First-principles data

GGA-PBEsol run on CaMg [Cmmm] finished: volume = 30 Å³ per atom
GGA-PBEsol run on Lu2BiSbO6 [R3, rhombohedral], biaxially strained by +1% in the (0001) plane finished: lowest optical phonon at the zone centre (negative if imaginary) = 64.48 cm⁻¹, mean electronic relative permittivity = 4.942, long-wavelength refractive index (mean over directions) = 2.223, birefringence (extraordinary less ordinary index) = -0.059
HSEsol run on Hf2Mn3Ir [R-3m, rhombohedral] (remark: not the ground state) finished: calculated band gap = 0.0 eV
HSE06 hybrid DFT run on LiAgB2S4 [I-4, tetragonal] finished: volume = 15 Å³ per atom
SevenNet-l3i5 (machine-learned potential) run on CaGaP [P4/nmm, tetragonal] finished: bulk modulus = 40 GPa
GGA-PBEsol run on CaNi2P2 [I4/mmm] finished: volume = 14 Å³ per atom
rVV10 run on NbOIBr2 [C2, monoclinic] finished: volume = 28 Å³ per atom
LDA (VWN) run on Mg2STe [P3m1], at 2 GPa finished: calculated smallest direct gap = 1.426 eV
optPBE-vdW run on NiAsSe [Pmn21, orthorhombic] finished: formation energy = -0.3 eV per atom
GGA-PBEsol run on HfCu4Zn [F-43m, cubic] finished: lowest optical phonon at the zone centre (negative if imaginary) = 97.04 cm⁻¹
GGA-PBEsol run on Mg3Rh2CuIn3 [P-62m, hexagonal] finished: density of states within about 0.2 eV of the Fermi level = 0.427 states/eV per atom, shear modulus (Hill average) = 43.08 GPa, Young's modulus (Hill average) = 112.8 GPa, elastic constant C11 = 163.9 GPa, elastic constant C12 = 73.62 GPa, elastic constant C13 = 71.46 GPa
r2SCAN meta-GGA run on WFe3Si2 [P4/mmm, tetragonal], under uniaxial strain of +1.5% in the [100] direction, other dimensions fixed finished: mean distance to the nearest neighbour = 2.395 Å, shortest distance from Fe to its first shell of neighbours = 2.338 Å, longest distance from Fe to its first shell of neighbours = 2.758 Å
HSE06 hybrid DFT run on ScInAl2N4 [C2/m] finished: elastic Debye temperature = 801.7 K
rVV10 run on InSnGaF6 [P3, trigonal] (remark: without LO-TO splitting) finished: highest zone-center phonon = 483 cm⁻¹
GGA-PBEsol run on SnPb3STe2Se [Pm, monoclinic] (remark: doubtful: the gap is so narrow that the bands may be inverted) finished: electron effective mass = 0.76 electron masses
MACE-MPA-0 (machine-learned potential) run on CuAgZnSiSTe3 [P1, triclinic], biaxially strained by -0.8% in the (001) plane finished: energy relative to the unstrained cell = 0.521 meV/atom, mean in-plane stress, positive in tension = -0.392 GPa